Crystal  Case  Method  Remark  Result
clean W(110)  reaction MoCl5 → MoCl4* + Cl* at a full inhibitor layer of 1-octanethiol (bound by OctSH → C8H17S* + ½ H2; 6.1 per nm²), 1.48 nm² surface unit cell  optB88-vdW//r²SCAN+rVV10  not checked against measurements; the top may be a constrained point on the way into the layer  energy of the transition state with respect to the separated reactants 4.34 eV; inhibitor-induced shift in transition-state energy (inhibited minus uninhibited surface, each at its best site) 10.34 eV
bare Ru(0001)  reaction [C8H17S]* + Ru(tmm)(CO)3 → [C8H17S]Ru(tmm)(CO)2* + CO (Ru(tmm)(CO)3 = tricarbonyl(trimethylenemethane)ruthenium) at a full inhibitor layer of 1-octanethiol (bound by OctSH → C8H17S* + ½ H2; 5.7 per nm²), 1.57 nm² cell, gas at 10 Pa  transition-state theory on r²SCAN+rVV10  not checked against measurements; from a constrained structure, not a true saddle; the final products' energy is unknown; with estimated vibrations  common logarithm of the net per-site reaction rate in s⁻¹ at 150 °C, competition from other reactions ignored -37.1; common logarithm of the net per-site reaction rate in s⁻¹ at 250 °C, competition from other reactions ignored -30.3; common logarithm of the net per-site reaction rate in s⁻¹ at 350 °C, competition from other reactions ignored -25.6
bare (100) face of TiN  bis(ethylcyclopentadienyl)ruthenium adsorbed on a full inhibitor layer of 1-octanethiol (bound by OctSH → C8H17S* + ½ H2; 5.6 per nm²), 1.78 nm² surface unit cell  rev-vdW-DF2//r²SCAN+rVV10  not checked against measurements; its electronic state is in doubt  E_ads of the molecule (negative = bound) -0.43 eV
clean Mo(110)  MoO2Cl2 adsorbed on a full inhibitor layer of benzenethiol (bound by PhSH → C6H5S* + ½ H2; 2.0 per nm²), less one molecule per cell,, 1.54 nm² surface unit cell  optB88-vdW//r²SCAN+rVV10  not checked against measurements  E_ads of the molecule (negative = bound) -4.33 eV